DFT results

HSE06-D3(BJ)//r²SCAN+rVV10 gives the reaction InCH3(g) + H* → InH(CH3)* (insertion in a surface bond) at a surface Ga atom on hydrogen-covered GaN(0001) (H on three top atoms in four, 1.05 nm² cell) (remark: not checked against measurements; other bonds change too) a ΔE_rxn from the separated reactants to the product of -2.29 eV. harmonic transition-state theory on rev-vdW-DF2 gives CCHC(O)CHC(ads) → CCHCO(ads) + CHC(ads) on Ru(0001) (remark: this method missed its lab check on barriers) a log10(k_f/s⁻¹) at 200 °C of 2.1, a log10(k_f/s⁻¹) at 300 °C of 4.1, a log10(k_f/s⁻¹) at 400 °C of 5.5 and a log10 of the reverse rate constant in s⁻¹ at 300 °C, per site at unit coverages of 4.0. r2SCAN meta-GGA gives the Al-terminated θ-CuAl2(110)/Si/Al2-terminated θ-CuAl2(110) junction with 8.2 Si atoms/nm² (listed from the bottom up, close-packed rows parallel) (remark: this method missed its lab check; an idealized interface; the parted faces rebuild) a W_sep (weakest cleavage plane) of 1.57 J/m^2. HSE06 hybrid DFT gives the Sn-vacancy pair (SnGa–VO) in ZnGaInO4 (space group P2/m, no. 10) (with its cations ordered, on the O site with 2 Ga + 2 Zn neighbours at a mean 1.99 Å, net spin 1 μB at charge +2 and 0 μB at charge +1) (remark: one charge is never the lowest (negative U); the pair isn't bound at some charges; such barriers missed their lab check, and real ones can be far lower) a ΔE_b for electron capture, q = +2 (classical, from potential energy curves along the configuration coordinate) of 0.26 eV, a Marcus-theory energy barrier to electron capture, initial charge +2 of 0.25 eV, an E_b,p (classical, CC diagram, q = +1 before capture) of 0.00 eV and an E_b (Marcus), hole capture, q = +1 of 0.00 eV. r²SCAN+rVV10 predicts that an SnS-type monolayer of SnSe (at +4% strain along the zigzag axis with the other axis held, relaxed from a polar start) (remark: not checked against measurements) has a minimum Sn–Se distance for 5-fold coordinated Sn of 2.69 Å and a d_max(Sn–Se) for 5-coordinated Sn of 3.42 Å. scalar-relativistic CCSD(T) predicts that the Ni + Br system (two neutral atoms in free space) (lowest electronic state found, head-on collision, by centre-of-mass energy) (remark: not checked against measurements) has a r_min at 1 eV of 1.651 Å, a r_min at 3 eV of 1.582 Å, a r_min at 10 eV of 1.436 Å, a r_min at 30 eV of 1.240 Å, a r_min at 100 eV of 0.998 Å and a r_min at 300 eV of 0.795 Å. r²SCAN + Landauer transport predicts that the Σ9(221)[1-10] STGB in CsCl-type RuAl with P substituted for Al (3.75 solute atoms per nm²) (remark: this method missed its lab check on pure metals' clean boundaries; may not be converged) has an added area-specific resistance vs. the undoped boundary of 0.185 fΩ m², an area-normalized resistance of 1.04 fΩ m², an electron reflection coefficient R (mean) of 58.8 % and a Landauer conductance per unit area of 0.5679 ×10¹⁵ S/m². HSE06 hybrid DFT predicts that the As-B pair (AsC–BC) in diamond (C) (in its lowest form at each charge) has a lowest principal value of the force dipole tensor at defect charge q = 0 (positive when it dilates the crystal) of 35.6 eV, a middle principal value of the elastic dipole tensor P_ij at q = 0 (positive = expands the crystal) of 36.2 eV and an elastic dipole tensor, max. principal value (q = 0, > 0 for expansion) of 36.2 eV. PW6B95-D3(BJ)//ωB97X-D3(BJ) gives the oxidative addition RhCl(PF3)2(g) + SiH4(g) → RhH(SiH3)Cl(PF3)2(g) (remark: the same calculation in ωB97M-V missed its lab check on transition metals' reaction enthalpies) an enthalpy change from reactants to products at 298 K of -77.5 kJ mol⁻¹. unimolecular rate theory on CCSD(T)//PBE0-D3(BJ) gives gaseous SiCl3CH2CHCH2 (10 Pa in 100 Pa of N2) (remark: the same calculation in ωB97M-V missed its lab check on main-group rates; faster routes may be missing; the program warned about an electronic state) a log10 of an upper bound on the total one-step unimolecular decomposition rate in s⁻¹ at 100 °C of -26.9, a log10 of an upper bound on the total one-step unimolecular decomposition rate in s⁻¹ at 200 °C of -17.2, a log10 of an upper bound on the total one-step unimolecular decomposition rate in s⁻¹ at 300 °C of -10.9, a log10 of an upper bound on the total one-step unimolecular decomposition rate in s⁻¹ at 400 °C of -6.5 and a temperature giving an upper bound of 0.01 s⁻¹ on the total first-order rate constant for one-step unimolecular decomposition of 545 °C. r²SCAN ΔSCF on r²SCAN+rVV10 geometries predicts that a C atom (in CH3; bonded to 3 H, and to Si of the surface; one of 2 alike) of reacted InMe3 (split into CH3In (on Si) and 2 × CH3 (on Si)) on clean (100) surface of silicon with p(2×2) ordering of buckled dimers (coverage 0.85 per nm²) (remark: not checked against measurements; other products may be lower) has a C 1s BE shift relative to C coordinated to 3 H and one In in trimethylindium (TMI) vapor of -0.35 eV, an initial-state part of the C 1s shift (relative to C bonded to 3 H and In in gaseous InMe3) of 1.19 eV and a final-state (screening) part of the C 1s shift (relative to C bonded to 3 H and In in gaseous InMe3) of -1.54 eV. scalar-relativistic r²SCAN predicts that an isolated pair of neutral Li and Re atoms (lowest electronic state found, spin-unrestricted) has a ⟨S**2⟩ at r = 0.9 Å of 1.00, a ⟨S**2⟩ at r = 1 Å of 1.00, a ⟨S**2⟩ at r = 1.1 Å of 2.04, a ⟨S**2⟩ at r = 1.2 Å of 2.07, a ⟨S**2⟩ at r = 1.3 Å of 2.16 and a ⟨S**2⟩ at r = 1.4 Å of 2.35.